DFT results

NiMnBaP2 [I-4m2], +3% shear strain between [001] and [100]
functional: r2SCAN
DOS within ~0.2 eV of E_F: 0.406 states/eV per atom
energy relative to the unstrained structure: 2.693 meV atom⁻¹
stress in shear: 1.579 GPa

Bi2YS4Cl [C2/m], at 1.5 GPa
functional: PET-OMat-S (machine-learned potential)
mean atomic volume: 24.1 Å3/atom

Al6Ni5 [Immm]
functional: MVS
DOS within ~0.4 eV of E_F: 0.393 states/eV per atom

TiNbW2Al12 [Pmmm], +1.5% uniaxial strain along [100], other dimensions held
functional: PET-OMAD-S (machine-learned potential)
energy relative to the unstrained structure: 2.002 meV atom⁻¹
axial stress under uniaxial loading (tensile positive): 2.779 GPa

Hg2Mg3S5 [I-4m2]
functional: r2SCAN
mean atomic volume: 23.9 Å3/atom

InAgTeS [I2_12_12_1], +2% uniaxial strain along [100], other dimensions held
functional: PBEsol
energy relative to the unstrained structure: 1.916 meV atom⁻¹
axial stress under uniaxial loading (tensile positive): 1.127 GPa

In2Se [P-3m1]
functional: r²SCAN+rVV10
DOS within ~0.2 eV of E_F: 0.296 states/eV per atom

C9H5N [P-1], +1.5% biaxial strain in the (001) plane
functional: r²SCAN+D3(BJ)
a-axis lattice constant: 3.818 Å
unit cell dimension b: 8.908 Å
c: 10.13 Å
ρ_calc: 1.274 g cm⁻³
mean nearest-neighbour (NN) spacing: 1.148 Å
shortest center-to-vertex distance in the H coordination polyhedron: 1.081 Å

La2Te2S [R-3m], -1.5% biaxial strain in the (0001) plane
functional: PBE0-1/3
calculated E_g^dir: 2.889 eV

LaBiO4 [C2/c], -0.5% uniaxial strain along [010]
functional: r2SCAN
mean atomic volume: 14.8 Å3/atom

NiRhMo2 [Pmmn], +2.25% biaxial strain in the (001) plane
functional: r2SCAN
mean atomic volume: 14.1 Å3/atom

RhNiTi4 [P4/mmm]
functional: PBEsol
mean atomic volume: 14.5 Å3/atom

Co [R-3m]
functional: r2SCAN
longitudinal wave velocity of the polycrystalline aggregate: 6.090 km/s
polycrystalline shear wave velocity: 3.145 km/s
Debye temperature from elastic wave velocities: 476.0 K
lab value: Co (P63/mmc): longitudinal speed of sound 5.88 km/s (293 K), Debye temperature 401 K; Co (hcp, P63/mmc): transverse speed of sound 3037 m/s (polycrystal)

Pt4MnY2As3 [P-4m2]
functional: PBEsol
net spin moment: 0.42 μ_B/atom

VS [P6_3mc], spins up-down-up-down
functional: HSE06
net spin moment: 0.00 μ_B/atom

Cd8SeTe7 [Fmm2]
functional: r2SCAN
a-axis lattice constant: 9.200 Å
unit cell dimension b: 18.40 Å
c: 13.00 Å
ρ_calc: 5.647 g cm⁻³
mean nearest-neighbour (NN) spacing: 2.785 Å